Simulation summary

monoclinic V2O4F (space group Cc) was studied in r²SCAN+U, where its electron density-of-states effective mass equals 6.6 m₀, its CB effective density of states at room temperature equals 4.3e+20 per cm³, its energy offset of the next same-spin conduction band equals 0.01 eV, its mh* equals 33 m₀, its hole density-of-states effective mass equals 16 m₀ and its NV (300 K) equals 1.6e+21 per cm³.
Within r²SCAN+rVV10, monoclinic Rb3Y2PuSe6 (space group C2/m) is found to have an electron density-of-states effective mass of 13 m₀, a CB effective density of states at room temperature of 1.2e+21 per cm³, an energy offset of the next same-spin conduction band of 0.00 eV, an exchange splitting between the conduction band minima of the two spin channels of 0.59 eV, a hole density-of-states effective mass of 18 m₀ and a NV (300 K) of 1.8e+21 per cm³.
C8H20Br4N2Pb (space group P21/c) was studied in r²SCAN+rVV10, where its average volume per atom equals 11.8 Å³ per atom.
Within r2SCAN, full-Heusler Co2MnSi is found to have a K0 of 238 GPa.
EuCu2 (space group Imma) was studied in r2SCAN, where its 450 nm reflectance equals 51 %, its 550 nm reflectance equals 59 %, its 633 nm reflectance equals 61 % and its 650 nm reflectance equals 61 %.
Within r2SCAN, trigonal TlSc(SO4)2 (space group P-3m1) is found to have a S 3p orbital occupancy per atom of 1.2, a sulfur 3p band centre (filled states only, valence band top at zero) of -6.08 eV, an O 2p orbital occupancy per atom of 4.9 and an oxygen 2p band centre (filled states only, valence band top at zero) of -2.76 eV.
Within r2SCAN, the 121Sb Mössbauer spectrum of YPd2Sb (space group Fm-3m) is found to have an isomeric shift of Sb referred to InSb of 1.52 mm/s and an e²qQ for Sb of 0.00 mm/s.
Na2MgSi5O12 pyroxene was studied in r2SCAN, where its bulk-to-shear modulus ratio equals 1.60, its P-wave velocity VP equals 8.52 km s⁻¹, its shear-wave speed cs equals 4.97 km s⁻¹, its Debye velocity equals 5.51 km s⁻¹, its θD equals 758 K and its minimum lattice thermal conductivity κ_min equals 2.2 W/(m K).
Measurements on KPb2Cl5 (P21/c) find a density of 4.629 g/cm³ (monoclinic). KPb2Cl5 (space group P21/c) was studied in r²SCAN+rVV10, where its energy above the hull (EAH) equals 0.0 meV atom⁻¹, its E_coh per atom equals 3.40 eV per atom, its volumetric mass density equals 4.87 g/cm3 and its spin-orbit-corrected formation energy per atom equals -1.608 eV per atom.
monoclinic BaTh2S5 (space group P21/c) was studied in r²SCAN+rVV10, where its sulfur 3p band centre (filled states only, valence band top at zero) equals -1.99 eV.
Within r²SCAN+U, orthorhombic CoGa2TeO8 (space group Cmmm) is found to have a mean atoms-in-molecules (AIM) basin volume for Co of 6.8 Å3, a mean atoms-in-molecules (AIM) basin volume for Ga of 6.8 Å3, a mean atoms-in-molecules (AIM) basin volume for Te of 8.5 Å3 and a mean atoms-in-molecules (AIM) basin volume for O of 11.4 Å3.
Within HSE06, rhombohedral BaCo(PO4)2 (space group R-3) is found to have a maximum absolute local magnetic moment on Co (atomic-sphere integration) of 0.98 μ_B.
AgAu7Ga2 (space group I4/mmm) was studied in r2SCAN (remark: metallic, and in good metals electrons carry most of the heat), where its bulk-to-shear modulus ratio equals 10.4, its P-wave velocity VP equals 3.04 km s⁻¹, its shear-wave speed cs equals 0.89 km s⁻¹, its Debye velocity equals 1.01 km s⁻¹, its θD equals 114 K and its minimum lattice thermal conductivity κ_min equals 0.39 W/(m K).
monoclinic Sc2Ti4Al3C3 (space group C2/c) was studied in r2SCAN, where its electronic density of states at the Fermi level N(EF) equals 0.38 per eV per atom.
Within r2SCAN, tetragonal CrZnAl2 (space group P4/mmm) is found to have an orbital-resolved DOS at EF for Cr 3d (eV⁻¹ per Cr atom) of 0.63, an orbital-resolved DOS at EF for Zn 3d (eV⁻¹ per Zn atom) of 0.014 and an orbital-resolved DOS at EF for Al 3p (eV⁻¹ per Al atom) of 0.23.
Within r2SCAN, MgAlF5 (space group Immm) is found to have an elastic stiffness constant C44 of 17.3 GPa, an elastic stiffness constant C55 of 43.8 GPa and an elastic stiffness constant C66 of 35.9 GPa.
Within r²SCAN+rVV10 shifted to the HSE06 gap, rhombohedral ordered In0.5Al0.5As (space group R3m) is found to have a long-wavelength refractive index of 3.07, a high-frequency dielectric constant of 9.45, a n(589 nm) of 3.49, a birefringence in the long-wavelength limit of 0.034, a birefringence Δn at 589 nm of 0.110 and an E_onset (direct absorption, α = 1/μm) of 1.49 eV.
cubic YSc6Te8 (space group Fm-3m) was studied in r²SCAN+rVV10, where its plasma frequency equals 3.66 eV, its root-mean-square Fermi velocity equals 4.93 ×10⁵ m/s and its interconnect figure of merit ρλ equals 19.2 ×10⁻¹⁶ Ω m².
FeCo2 (space group C2/m) was studied in r2SCAN, where its Fe 3d orbital occupancy per atom equals 6.7, its DOS-weighted average of E − EF over occupied Fe 3d states equals -3.17 eV, its Co 3d orbital occupancy per atom equals 7.7 and its DOS-weighted average of E − EF over occupied Co 3d states equals -3.13 eV.
monoclinic RbPb2NpBr8 (space group P2/m) was studied in r²SCAN+rVV10, where its average volume per atom equals 37.6 Å³ per atom.
Within r2SCAN, orthorhombic Mg2CuZn2 (space group Cmc21) is found to have a G-modulus of 43.7 GPa, an elastic modulus (E) of 108 GPa, a ν of 0.24, a volumetric mass density of 4.95 g/cm3, a B of 67.5 GPa and a universal elastic anisotropy index of 0.22.
SrPdIn (space group P-62m) was studied in r2SCAN (remark: metallic, and in good metals electrons carry most of the heat), where its bulk-to-shear modulus ratio equals 2.99, its P-wave velocity VP equals 3.49 km s⁻¹, its shear-wave speed cs equals 1.68 km s⁻¹, its Debye velocity equals 1.89 km s⁻¹, its θD equals 193 K and its minimum lattice thermal conductivity κ_min equals 0.45 W/(m K).
rhombohedral YAgSeS (space group R-3m) was studied in r2SCAN, where its pressure coefficient of the band gap dE_g/dP equals 28.4 meV/GPa, its calculated change in band gap per unit volumetric strain equals -1.91 eV, its calculated rate of change of the minimum vertical gap with the natural logarithm of volume equals -2.13 eV and its B equals 67.4 GPa.
monoclinic Sc4Nb2Ga3C3 (space group C2/c) was studied in r2SCAN, where its first-neighbor distance r(Nb–C) equals 2.13 Å, its first-neighbor distance r(Sc–C) equals 2.31 Å and its Ga–Ga nearest-neighbor distance equals 2.70 Å.